HSE06 on r2SCAN geometries gives a Ga atom (bonded to 4 O; 3.16 Å from the defect) at interstitial H (charge +1; as a hydroxyl; nearest metals In at 2.5 Å, In at 2.5 Å, In at 2.7 Å, Ga at 2.7 Å and Ga at 2.7 Å) in amorphous In-Ga-O with In:Ga = 1:2 (remark: such values missed their lab check; a learned potential made the glass) a ⁷¹Ga quadrupole coupling C_Q (eQV_zz/h) of 10.7 MHz. B3LYP-D4/C-PCM gives the intermediate of the SnF₃-OSn(OH)₃ + HF reaction (SnO₂ cluster model, Sn–O cleavage, in water) (3 further explicit waters, etchant at 1 mol/L, a path on which the metal first binds the new group; at this point: with the bond whole and a new group other than water on the metal) a r(Sn–O_leaving) of 2.094 Å. transition-state theory on rev-vdW-DF2//r2SCAN+rVV10 gives the reaction SiCl4 → SiCl3* + Cl* (dissociative adsorption) on clean Rh(111) (periodic surface cell, 0.99 nm²) (remark: r2SCAN+rVV10 missed its lab check on barriers; its electronic state is in doubt; r2SCAN+rVV10's magnetism here may be an artefact) a log rate (base 10, s⁻¹ per free site) with the gas at 1 Torr as the initial state, at 100 °C of 3.8, a log rate (base 10, s⁻¹ per free site) with the gas at 1 Torr as the initial state, at 200 °C of 3.4, a log rate (base 10, s⁻¹ per free site) with the gas at 1 Torr as the initial state, at 300 °C of 3.2, a log rate (base 10, s⁻¹ per free site) with the gas at 1 Torr as the initial state, at 400 °C of 3.0, a log10 of the rate constant in s⁻¹ from the adsorbed state at 100 °C of 8.3 and a log10 of the rate constant in s⁻¹ from the adsorbed state at 200 °C of 9.2. harmonic transition-state theory on RPBE//rev-vdW-DF2 gives the reaction CH3CH2I* → C2H5* + I* on Ru(0001) precovered with 1.3 hfac per nm² (1.59 nm² cell, hfac: hexafluoroacetylacetonate) (remark: further bonds break past the saddle) a log10 kf(200 °C) in s⁻¹ of 10.8, a log10 kf(300 °C) in s⁻¹ of 11.1, a log10 kf(400 °C) in s⁻¹ of 11.4 and a log10(k_rev/s⁻¹) at 300 °C, per site at unit coverages of 1.8. TASK gives an interfacial N dangling bond backed by two Si and one Ga, with H added, in Si₃N₄ on the polar faces of Al₀.₂₅Ga₀.₇₅N (1.1 Å into amorphous Si₃N₄ from interface 1 (metal-polar Al₀.₂₅Ga₀.₇₅N(0001)/Si₃N₄)) (remark: one site in one model; shallow levels aren't counted; a lower structure may be missing; the carrier is trapped on other atoms nearby) a most stable defect charge state with the Fermi energy at the valence-band maximum of Al₀.₂₅Ga₀.₇₅N of 1 e and a thermodynamically stable charge state at EF = E_CBM in Al₀.₂₅Ga₀.₇₅N of 0.00 e. r²SCAN gives an O atom (bonded to 3 In and 1 Ga; 2.06 Å from the defect) at an O vacancy holding one H (charge -1; as H on metal; the missing O was bonded to 2 In and 2 Ga; nearest metals Ga at 1.9 Å, In at 2.1 Å, In at 2.2 Å, Ga at 2.3 Å and Ga at 3.6 Å) in amorphous In-Ga-O with In:Ga = 1:1 (remark: such values missed their lab check; a learned potential made the glass; metals trap two of the electrons, and in HSE06 such forms are almost never as stable as charge +1; the sign means little, as η is near 1) a ¹⁷O quadrupolar coupling constant C_Q of -2.56 MHz and an EFG tensor asymmetry of 0.96. r2SCAN with HSE06 band edges predicts that Br on O's site in ferroelectric LiTaO3 (space group R3c) (remark: such peaks were too low in GaN; this method missed its lab check on levels) has a PL band maximum ħω_max for radiative capture of a CBM electron in charge state +3 of 1.49 eV. r²SCAN predicts that v_As-Be_Al in AlAs (aluminum arsenide) (0 charge state, C_3v configuration) has an average Be–As bond length (3 bonds of the defect Be, 64-site supercell, single k-point) of 2.219 Å and a total spin moment m_spin of 0 μB. HSE06 on r2SCAN+rVV10 geometries predicts that antipolar orthorhombic (Pbca) HfO2 with La on 6.25% of the cation sites and V on 6.25% of the cation sites (stress-free, one quasi-random Hf28La2V2O64 cell) (remark: not checked against measurements) has a calculated bandgap (counting any defect levels) of 2.88 eV. rev-vdW-DF2//r2SCAN+rVV10 gives the reaction GaCl3(TMEDA)* + 3 H* (on O) → Ga vacancy holding 3 H + GaCl3(TMEDA)(g) (TMEDA = tetramethylethylenediamine) at a top Ga atom (originally bonded to 3 O) on clean (010)-oriented β-Ga₂O₃ slab (1.37 nm^2 surface supercell) (remark: not checked against measurements; a state may be metastable; the surface is metastable, as it has a lower form) an etch product desorption energy of 3.01 eV. r2SCAN ΔSCF on r2SCAN+rVV10 geometries gives a surface Si atom (bonded to 4 N, and to N of the adsorbate; 1.4 Å below the adsorbate-free surface's top heavy atom) beside intact adsorbed Hf(NMe2)4 on amorphous Si3N4 with 4.3 F and 4.3 NH per nm² (coverage 0.86 per nm²) (remark: its lab check passed, but had no case like this; one small patch, and a learned potential made the glass; the surface is metastable, as it has a lower form) a Si 2p3/2 BE (vs. E_vac of the adsorbate-free surface, one-point calibration to experiment) of 107.13 eV, a Si 2p3/2 CLS relative to the substrate component of 0.11 eV, a Si 2p3/2 initial-state shift vs. the substrate line of 0.30 eV and a Si 2p3/2 final-state shift vs. the substrate line of -0.19 eV. rev-vdW-DF2 gives the band of the Si-O stretch of O bonded to Hf and Si (mixed with the Hf-O stretch of O bonded to Hf and Si; one mode per cell) at the reacting site after the step O-Hf(OMe)3* + H2O → O-Hf(OH)(OMe)2* + MeOH (earlier: Hf(OMe)4 monomer binds at O-H and loses OMe as MeOH) on α-cristobalite SiO₂(101) with a single-silanol density of 4.9 nm⁻² (supercell cross-section 1.6 nm²) (remark: not checked against measurements; the product may have lower forms) a surface-normal component of the infrared intensity per cell of 370 km/mol.